Simulation summary

HSE06 on r²SCAN geometries predicts that an In atom (bonded to 5 O; to 6 O without the defect; 2.69 Å from the defect) at an O vacancy (charge +2; the missing O was bonded to 2 In, 1 Ga and 1 Zn; nearest metals Zn at 2.0 Å, Ga at 2.5 Å, In at 2.6 Å, In at 2.7 Å and Ga at 2.8 Å) in amorphous In-Ga-Zn oxide (In:Ga:Zn = 2:1:2) (remark: such values missed their lab check, which had only other elements; a learned potential made the glass) has a ¹¹⁵In quadrupolar coupling constant C_Q of -216 MHz.